VNb$_3$C$_2$N$_2$ in P3m1 | r²SCAN+rVV10 | volume per atom 10.6 A^3/atom
CrRuIrGa in R3m, +2% uniaxial strain along [1-100] | DFT-r2SCAN | average transverse strain -0.487 %
Pd$_2$ZrPb$_3$ intermetallic in Fmm2 | optPBE-vdW | volume per atom 23.2 A^3/atom
CrFe$_2$Rh intermetallic in I4/mmm | MACE-MPA-0 (machine-learned potential) | stiffness matrix element C44 122.8 GPa | ν$_{VRH}$ 0.259 | longitudinal wave speed c$_L$ in a polycrystal 5.449 km/s | v$_t$ (polycrystal) 3.109 km/s | Debye temperature from elastic constants 443.8 K
Ti$_6$C (titanium carbide) in P$\bar{3}$1m, in the unit cell of Hf$_6$C | SOGGA | density of states within about 0.2 eV of the Fermi energy 1.208 states/eV per atom
AgAlSe$_2$O$_8$ in C2/m, at 2 gigapascals | DFT-HSE06 | maximum first-shell Ag–neighbour separation r$_{max}$ 2.468 Å | relative volume change -7.311 %
Co2SeS in P-3m1 | DFT-PBEsol | density of states within about 0.4 eV of the Fermi energy 0.916 states/eV per atom
ScMnSi (scandium manganese silicide) in Pnma | PET-OMat-S (machine-learned potential) | volume per atom 15.7 A^3/atom